Calculated properties

ordered Zr0.4Ti0.6C (R-3m, No. 166)
functional: r2SCAN
a: 3.180 Å
lattice constant c: 38.78 Å

Hf6TiC5N2 (Cm, No. 8)
functional: PBEsol
density of states within about 0.4 eV of the Fermi energy: 0.198 states/eV per atom

Mg4Te3SO16 (P-43m, No. 215)
functional: r2SCAN
energy at which optical absorption first reaches 10 per micrometre: 4.769 eV
R at 589 nm: 3.510 %
real part of the complex refractive index at 589 nm: 1.461
k at 589 nm: 0.000
real part of the complex refractive index at 193 nm: 1.331
k at 193 nm: 0.012

TaTi3C4 (Pm-3m), neutral Ta vacancy, 32-atom cell
functional: HISS
density of states within about 0.4 eV of the Fermi energy: 0.169 states/eV per atom